First-principles data

Formula & Symmetry & Theory & Result \\
\hline
Ta$_{3}$Sn & Pm-3n, no. 223 & r2SCAN & energy of formation -0.1 eV per atom \\
CrS$_{2}$ (chromium disulfide) & P-3m1, no. 164 & r2SCAN+rVV10 & density 3.73 g/cm³; energy above competing phases 120 meV/atom; cohesive energy 4.06 eV/atom; states at Fermi level 0.52 per eV per atom \\
LaY$_{17}$Ir$_{6}$O$_{36}$ & P1, no. 1 & r2SCANh & calculated band gap 3.5 eV \\
SrAu$_{2}$Ge$_{2}$ & I4/mmm, no. 139 & phonons alone in r2SCAN, at 300 K & mean free path of electrons at 300 K in r2SCAN 6.5 nm \\